With r2SCAN (CP2K, relaxed, force limit: 0.015, mesh basis: TZV2P), we obtain for B diffusion hop via Si⁰–Si³⁺–O at the SiO$_{2}$/Si(001) interface (q = +1, model A, entry 5, d(Si–Si) = 2.33 Å, ∠Si–O–Si = 131°) a net energy change on hopping of 0.220 eV.
Calculations on nitrogen migrating across the O–Si(IV)–O unit around site 78 in SiO$_{2}$ glass (model A, 137° and 132° Si–O–Si bridges) with HSE06 (VASP, on a learned potential's structure) yield a net energy change on hopping of -0.360 eV.
With HSE06 (CP2K, on a learned potential's structure, mesh: 2), we obtain for the lead jump along the Si⁰-Si²⁺-O linkage (entry 3, Si-Si = 2.40 Å, Si-O-Si = 126°) with its Si²⁺ replaced by Ge in model A of the Si(001)-SiO$_{2}$ interface strained by +2.5% a net energy change on hopping of -4.51 eV.
Calculations on S migration from O via Si⁴⁺ to S substituting for O in amorphous SiO$_{2}$ (model E, site 31, Si–O–Si angles 120° and 120°) with HSE06 (VASP, on a learned potential's structure) yield a net energy change on hopping of -0.810 eV and an activation barrier E$_{a}$ for the diffusion jump of 1.30 eV.
Calculations on P migrating at the Si(001)–SiO$_{2}$ boundary (path Si⁰→Si³⁺→O, model A, entry #5, r(Si–Si) = 2.33 Å, θ(Si–O–Si) = 131°) with r2SCAN (VASP, relaxed, force limit: 0.015, mesh: 3) yield a net energy change on hopping of 2.71 eV.
Calculations on the Si⁰→Si²⁺→O migration step of As in the Si(111)/SiO$_{2}$ interface structure (entry 8 of model A, with Si–Si = 2.41 Å and ∠(Si–O–Si) = 130°) with HSE06 (CP2K, on relaxed structures, auxiliary basis: admm-tz2p, force limit: 0.02, mesh basis: TZVP, spin orbit: False) yield a net energy change on hopping of 1.16 eV.
Calculations on Si migration along B–Si³⁺–O at the Si(001)/SiO$_{2}$ interface (B substituting for Si⁰, model A, entry 25, d(Si–Si) = 2.34 Å, ∠Si–O–Si = 140°) with r2SCAN (VASP, on a learned potential's structure, mesh: 3) yield a net energy change on hopping of -0.810 eV.
With HSE06 (VASP, on relaxed structures, arrangements: 3, cutoff ev: 600, fock grid: Normal, force limit: 0.015), we obtain for an elementary O diffusion step along O–Si(IV)–O in non-crystalline SiO$_{2}$ (sample E, around site 1, 112° and 160° Si–O–Si bridges) a net energy change on hopping of -0.260 eV.
With HSE06 (CP2K, on relaxed structures, arrangements: 3), we obtain for the Si⁴⁺–S–Si⁴⁺ diffusion path of germanium (sulfur in place of oxygen, charge state +1) across site 9 (Si–O–Si bond angle 129°) in a-SiO$_{2}$ structure B at an applied strain of -3.9% a net energy change on hopping of 0.150 eV.
Calculations on the elementary diffusion step of carbon along O–Si(IV)–O at the SiO$_{2}$/Si(110) interface with +4.0% applied strain (model A, around site 8, Si–O–Si bridge angles 129° and 153°) with HSE06 (CP2K, on relaxed structures, basis: TZVP, cutoff ry: 800, mesh: 1) yield a net energy change on hopping of -0.420 eV.
With HSE, we obtain for the Si⁰→Si²⁺→O migration step of Ga in the Si(001)/SiO$_{2}$ interface structure (entry 47 of model A, with Si–Si = 2.36 Å and ∠(Si–O–Si) = 147°) a net energy change on hopping of 1.42 eV.
With HSE, we obtain for C migration along O–Hf–NH (Hf substituting for Si⁴⁺ and NH for O) at the Si(110)/SiO$_{2}$ interface (model A, site 8, Si–O–Si angles 129° and 153°) a net energy change on hopping of -2.03 eV and an activation barrier E$_{a}$ for the diffusion jump of 2.87 eV.
With r2SCAN (CP2K, relaxed, arrangements: 3), we obtain for Si hopping along O-Sn(for Si⁴⁺)-O at a Si(110)/SiO2 interface, model D (around 18: Si-O-Si 130° and 127°) a net energy change on hopping of 0.320 eV.
Calculations on Pb hopping along Si³⁺-S(for O)-Si⁴⁺ at a rough Si(001)/SiO2 interface (across 24: Si-O-Si 152°) with HSE06 (CP2K, on relaxed structures, arrangements: 3) yield a net energy change on hopping of -1.83 eV.
With HSE, we obtain for Si(001)/SiO$_{2}$ interface model A, Si migration path NH-Si(4+)-O (one O replaced by NH, around #28, Si-O-Si 148 and 148 deg) a net energy change on hopping of -0.560 eV and an activation barrier E$_{a}$ for the diffusion jump of 0.72 eV.
With HSE06 (CP2K, on relaxed structures, arrangements: 3), we obtain for P migration along the O–Ge–O path (Ge substituting for Si⁴⁺) at the Si(001)/SiO$_{2}$ interface (model A, around site 32, Si–O–Si angles of 167° and 165°) a net energy change on hopping of -0.320 eV.